First-principles data

When CH3CH adsorbed on Co/Si-terminated CoSi2(110) is calculated with rev-vdW-DF2, the q_ads (Bader) is -1.17 e, the adsorption-induced work function change at a coverage of one adsorbate per 1.21 nm² is -0.24 eV and the ω_max of the adsorbate (harmonic) is 2993 cm-1.
When HCl(ads) on clean Mo(110) (undissociated, 0.89 molecules/nm²) is calculated with r²SCAN+rVV10 (remark: at best metastable, as a reacted form is lower in r2SCAN+rVV10), the adsorbate net charge from Bader analysis is -0.02 e and the ΔΦ is -0.42 eV.
We ran r²SCAN+rVV10 on Mo(NMe2)4 adsorbed on bare Ru(0001) (coverage 0.99 per nm², intact) and found that its adsorbate net charge from Bader analysis is -0.12 e and its ΔΦ is -2.05 eV.
When HfCp2Cl2 adsorbed on bare monoclinic WO3(001) (undissociated, 0.92 molecules/nm²) is calculated with r²SCAN+rVV10 (remark: at best metastable, as a reacted form is lower in r2SCAN+rVV10), the adsorbate net charge from Bader analysis is 0.10 e and the shift in the local vacuum level above the surface upon adsorption is -0.93 eV.
We ran r²SCAN+rVV10 on SiHMe3 adsorbed on amorphous InGaZnO4 with 6.9 OH per nm² (undissociated, 0.86 molecules/nm²) (remark: one small patch, and a learned potential made the glass; the surface is metastable, as it has a lower form) and found that its adsorbate net charge from Bader analysis is 0.01 e and its shift in the local vacuum level above the surface upon adsorption is -0.03 eV.
We ran rev-vdW-DF2 on CH3C adsorbed on the Rh (111) facet and found that its q_ads (Bader) is -0.18 e, its adsorption-induced work function change at a coverage of one adsorbate per 1.01 nm² is -0.44 eV and its ω_max of the adsorbate (harmonic) is 2983 cm-1.
We ran r²SCAN+rVV10 on CH3F adsorbed on Si(100)-(2×1), with one OH and one H on each dimer, and every OH on the same side of the row (coverage 0.85 per nm², intact) and found that its adsorbate net charge from Bader analysis is 0.00 e and its shift in the local vacuum level above the surface upon adsorption is 0.08 eV.
When atomic Cl adsorbed on hydroxylated monoclinic ZrO2(-111), with 2.3 terminal OH, 2.3 bridging OH and 2.3 H2O per nm² (coverage of 0.75 nm⁻²) is calculated with r²SCAN+rVV10, the adsorbate net charge from Bader analysis is -0.47 e, the shift in the local vacuum level above the surface upon adsorption is 0.22 eV and the size of the Hirshfeld-partitioned spin moment on the adsorbed species is 0.36 μB.